{"formula": "thermal atomic layer deposition of W on W(110) from WCl5 and H2O, with WCl5 dosed first", "case": "doses: 10 Pa for 2 s then 100 Pa for 10 s, with 5 s purges", "xc": "a mean-field microkinetic model on rev-vdW-DF2 (worse than guessing on published processes)", "remark": "this model missed its lab check; saturation is unsure, as dense layers rebuild the surface; no growth of W, with solid W17O47 favoured; that may be false, as this functional puts deposition too far uphill", "net W deposition per ALD cycle at 100 °C [atoms/nm²]": 0.00, "net W deposition per ALD cycle at 200 °C [atoms/nm²]": 0.00, "net W deposition per ALD cycle at 300 °C [atoms/nm²]": 0.00, "net W deposition per ALD cycle at 400 °C [atoms/nm²]": 0.00}
{"formula": "gaseous PH2Et", "case": "name: ethylphosphine", "xc": "G0W0@ωB97X-D3(BJ)//ωB97X-D3(BJ)", "vertical ionization energy from occupied level 7 (counted from the HOMO, degenerate levels as one) [eV]": 15.9, "vertical ionization energy from occupied level 8 (counted from the HOMO, degenerate levels as one) [eV]": 19.3}
{"formula": "surface reaction CHCCHCHO_ads → CHCCHCO_ads + H_ads on single-crystal Rh(100)", "xc": "r²SCAN+rVV10//rev-vdW-DF2", "remark": "not checked against measurements", "energy of reaction with all species adsorbed separately [eV]": 0.08}
{"formula": "Cu", "sg": "Fm-3m", "case": "As randomly substituted for Cu, c = 12.0/100 per lattice site, no phonons, direction-averaged", "xc": "PBEsol + Kubo-Greenwood", "residual electrical resistivity [μΩ-cm]": 56.3, "ρ_res/c (c = defect concentration) [μΩ cm per % of sites]": 4.7}
{"formula": "4H-SiC", "sg": "P63mc", "case": "complex of a fluorine-for-carbon substitution and a vacant silicon site, 4H polytype, charge -3, on the Si site with 4 C at 1.88 to 1.89 Å and the C site with 4 Si at 1.88 to 1.90 Å, atom: F with 1 Si at 1.62 Å, part of the defect", "xc": "HSE06 ΔSCF on r²SCAN geometries", "remark": "such values missed their lab check, which had only other elements", "F 1s BE shift referenced to the fluorine-on-carbon defect with charge +1 [eV]": -3.35}
{"formula": "reaction AlCpI* → AlI* + (Cp)* on Al/Cu-terminated η2-CuAl(001) (axes b < c < a)", "xc": "rev-vdW-DF2", "remark": "the saddle has no imaginary mode on a rigid slab", "stretched Al-C bond length in the TS geometry (bond breaking) [Å]": 3.12, "ZPVE correction to the forward barrier height [eV]": -0.08}
{"formula": "InAlP2", "sg": "P-4m2", "case": "interstitial ruthenium, chemical potentials referenced to the elemental phases", "xc": "rev-vdW-DF2 with HSE06 band edges", "remark": "a lower state may be missing; not checked against measurements", "E_form (EF at midgap) [eV]": 2.88, "lowest-formation-energy charge state at midgap [e]": 1}
{"formula": "atomic Al adsorbed on Al/Cu-terminated θ-CuAl2(101)", "xc": "rev-vdW-DF2", "remark": "this method missed its lab check", "ΔEf (reference: Al(s)) [eV]": 0.02}
{"formula": "the aqueous cleavage of the Si-O bond of SiF3-OSiH3 (a cluster model of SiO2) by water", "case": "4 further explicit waters, in pure water, an alternative to the lowest path found, associative path", "xc": "ωB97M-V/SMD//B3LYP-D4", "remark": "this method missed its lab check", "largest free energy barrier at 25 °C measured from the reactants or any preceding minimum [kJ/mol]": 33.4}
{"formula": "a-In–Ga–Zn–O with cation ratio In:Ga:Zn = 3:1:1", "case": "O atom (neighbours Ga at 1.80 Å (which has 4 O), In at 2.04 Å (5 O), In at 2.32 Å (6 O); 3.34 Å from the defect) at an O vacancy holding one H (charge -1; as H on metal; the missing O was bonded to 2 In and 2 Zn; nearest metals Zn at 1.7 Å, In at 2.2 Å, Zn at 2.3 Å, In at 2.6 Å and Zn at 3.7 Å)", "xc": "HSE06 on r²SCAN geometries", "remark": "such values missed their lab check; a learned potential made the glass; it may ionize in a larger cell; metals trap two of the electrons, and in HSE06 such forms are almost never as stable as charge +1", "C_Q(¹⁷O) [MHz]": -4.65, "asymmetry ηQ of the quadrupole coupling tensor": 0.71}
{"formula": "pyridine adsorbed on fluorinated bixbyite In2O3(111), with 10.1 F per nm²", "case": "molecular adsorbate, areal density 0.56 nm⁻²", "xc": "rev-vdW-DF2//r²SCAN+rVV10", "remark": "not checked against measurements; one of several forms of this termination", "adsorbate binding energy Eb (more negative = stronger binding) [eV]": -1.53}
{"formula": "InAl3P4", "sg": "P-43m", "case": "K on In's site, an ordered alloy", "xc": "r2SCAN", "minimum K–P interatomic distance in charge state +3 [Å]": 3.03, "K dopant offset from the lattice site at q = +3 [Å]": 0.95, "minimum K–P interatomic distance in charge state 0 [Å]": 2.80, "K dopant offset from the lattice site at q = 0 [Å]": 0.58, "minimum K–P interatomic distance in charge state -1 [Å]": 2.74, "K dopant offset from the lattice site at q = -1 [Å]": 0.45}
{"formula": "MgO", "case": "complex of a boron-for-magnesium substitution and a vacant oxygen site, charge +2, spin 1/2, about Cs symmetry, nucleus: O with 6 Mg at 2.07 to 2.15 Å, 3.69 Å from the atom with the most spin", "xc": "r²SCAN on HSE06 geometries", "quadrupolar coupling constant χ of oxygen-17 [MHz]": -0.57, "Voronoi spin population of the atom [electrons]": 0.020}
{"formula": "clean (110)-oriented In0.5Ga0.5As surface", "case": "surface Ga atom (bonded to 3 As, and to As of the adsorbate; 0.6 Å below the adsorbate-free surface's top heavy atom) beside intact adsorbed AsH3, at a coverage of 0.69/nm²", "xc": "HSE06 ΔSCF on r²SCAN+rVV10 geometries", "remark": "its lab check passed, but had no case like this; the alloy is an ordered stand-in; its calibration, in a metal, may not carry over", "EB(Ga 2p3/2) (adsorbate-free surface E_vac = 0, calibrated to one experimental line) [eV]": 1121.93}
{"formula": "TaI adsorbed on the Al-terminated Al3Ta(110) surface precovered with 17.2 Al atoms/nm²", "case": "cell cross-section 1.4 nm^2", "xc": "rev-vdW-DF2", "remark": "this method missed its lab check on clean surfaces; the surface itself rearranges; an adsorbed state may be short-lived", "formation energy relative to Ta(s), HI(g) and H2(g) [eV]": -0.16, "ΔE_ads relative to the clean surface (positive = weaker adsorption) [eV]": 0.08}
{"formula": "H interstitial in amorphous In-Ge-O (In:Ge = 5:1)", "case": "q = -1, H attached to an O that binds In at 2.07 Å and 2.13 Å, with the second-nearest O 1.47 Å from H", "xc": "r2SCAN", "remark": "a learned potential made the glass; this method's wavenumbers just missed their lab check", "O-H stretching vibration wavenumber without anharmonic correction [1/cm]": 2603, "O–H distance [Å]": 1.021, "net atomic charge of H from Bader analysis [e]": 0.63}